bare wurtzite ZnO(10-10), ordered monolayer of the thiol C12H26S (R-SH → RS* + H*, R = dodecyl, H* on a surface anion), 2.98 molecules per nm², 1 per cell by rev-vdW-DF2 (remark: this kind of calculation missed its lab check) → coating thickness t (highest atom of the surface before coating to highest atom of the monolayer, H ignored) 9.8 Å
bare rutile TiO2(110), ordered monolayer of the thiol C18H38S (R-SH → RS* + H*, R = octadecyl, H* on a surface anion), 3.49 molecules/nm², 2 per cell by rev-vdW-DF2 (remark: this kind of calculation missed its lab check; sensitive to the slab's thickness; protons moved, so the layer isn't quite the equation's product) → coating thickness t (highest atom of the surface before coating to highest atom of the monolayer, H ignored) 14.7 Å
H:Si(100)-(2×1) with one Si–H bond per dimer atom, ordered monolayer of the alkyne C14H26 (Si-H* + R-C≡CH → Si-CH=CHR*, R = dodecyl), 3.38 molecules/nm², 2 per cell by rev-vdW-DF2 (remark: this kind of calculation missed its lab check) → coating thickness t (highest atom of the surface before coating to highest atom of the monolayer, H ignored) 10.9 Å
bare Cu(100) surface, ordered monolayer of the phosphonic acid C4H11O3P (R-PO(OH)2 → RPO3* + H2, R = butyl), 4.51 molecules/nm², 2 per cell by rev-vdW-DF2 (remark: this kind of calculation missed its lab check) → coating thickness t (highest atom of the surface before coating to highest atom of the monolayer, H ignored) 6.8 Å
bare monoclinic ZrO2(-111), ordered monolayer of the thiol C10H5F17S (R-SH → RS* + H*, R = 1H,1H,2H,2H-perfluorodecyl, H* on a surface anion), 2.25 molecules per nm², 1 per cell by rev-vdW-DF2 (remark: this kind of calculation missed its lab check) → coating thickness t (highest atom of the surface before coating to highest atom of the monolayer, H ignored) 9.3 Å
adsorbate-free α-Al<sub>2</sub>O<sub>3</sub>(0001), ordered monolayer of C6H6O (R-OH → RO* + H*, R = phenyl, H* on a surface anion), 5.11 molecules/nm², 2 per cell by rev-vdW-DF2 (remark: this kind of calculation missed its lab check) → coating thickness t (highest atom of the surface before coating to highest atom of the monolayer, H ignored) 6.2 Å
bare Ta(110) surface, ordered monolayer of the phosphonic acid C8H19O3P (R-PO(OH)2 → RPO3H* + ½ H2, R = octyl), 4.35 molecules/nm², 1 per cell by rev-vdW-DF2 (remark: this kind of calculation missed its lab check) → coating thickness t (highest atom of the surface before coating to highest atom of the monolayer, H ignored) 11.7 Å
bare Co(0001) surface, ordered monolayer of the alkyne C6H10 (R-C≡CH → RCC* + ½ H2, R = butyl), 5.44 molecules/nm², 2 per cell by rev-vdW-DF2 (remark: this kind of calculation missed its lab check) → coating thickness t (highest atom of the surface before coating to highest atom of the monolayer, H ignored) 6.4 Å